r²SCAN run on Zr₄V₃CrAs₄ in #123, (001)-oriented surface finished: surface formation energy = 1.69 J/m^2
r²SCAN run on WMoN₄ in #1 finished: D_calc = 6.08 g/cm³, cohesive energy of the solid = 5.82 eV atom⁻¹, D(EF) = 0.02 per eV per atom
r²SCAN run on Rb₆Co₂O₇ in #14 finished: magnetic moment per atom = 0.00 Bohr magnetons per atom
r²SCAN run on InHf₃N₅ in #2 finished: average volume per atom = 13.1 Å^3/atom
r²SCAN+U+rVV10 run on Bi₂CoO₅ in #1 finished: average volume per atom = 13.1 Å^3/atom
r²SCAN+U run on BaSrTiF₆ in #4 finished: D_calc = 4.41 g/cm³, energy relative to competing phases = 40 meV per atom
r²SCAN run on Ta7MnC8 in Fm-3m finished: highest magnetic moment on any atom = 3.42 Bohr magnetons, magnetisation μ0M = 0.00 T, spin polarization ratio at the Fermi energy (absolute value) = 0.00 %, energy by which FM order is favored over the best competing order = -94 meV per magnetic atom
r²SCAN run on Sr₂ZnO₂(SeO₄) in #14 finished: D_calc = 4.51 g/cm³, energy relative to competing phases = 36 meV per atom, cohesive energy of the solid = 4.47 eV atom⁻¹
PBEsol+DMFT at 600 K, paramagnetic run on beta-MnB₄O₇, double counting: following, bands: pbesol, kelvin: 600 finished: paramagnetic DFT+DMFT gap = 6.3 eV, largest long-lived local moment along one axis in paramagnetic DMFT = 4.87 Bohr magnetons, largest equal-time local moment along one axis in DMFT = 4.88 Bohr magnetons
r²SCAN run on Mg₃VCoNi in #216, (331)-oriented surface finished: surface formation energy = 1.61 J/m^2
r²SCAN run on LiAlTiO₄ in #74 finished: bulk elastic modulus = 153 GPa
r²SCAN run on NbWFe₄ in #186, (213̄0)-oriented surface finished: surface formation energy = 2.92 J/m^2
r²SCAN+U+rVV10 run on V(AsO₄)F in #19 finished: E_f = -2.00 eV atom⁻¹
HSE run on BiRuO4 in C2/c finished: E_f = -1.01 eV atom⁻¹
HSE run on BrF₅ in #36 finished: computed Eg = 5.27 eV
r²SCAN run on WS₂ in #62, (001)-oriented surface finished: surface formation energy = 0.04 J/m^2